Simulation summary

crystal	case	method	remark	intrinsic activation energy of the surface step, from the adsorbed reactant [eV]	reverse activation energy relative to the separately adsorbed products [eV]	TS energy vs. gas-phase reactant [eV]
NH3* dissociation to NH2* and H* on the PhEt-covered Ru(0001) surface (1.3 PhEt/nm²)	1.59 nm² cell, PhEt: ethylbenzene	rev-vdW-DF2	this method missed its lab check on clean surfaces' barriers	1.34	1.51	0.35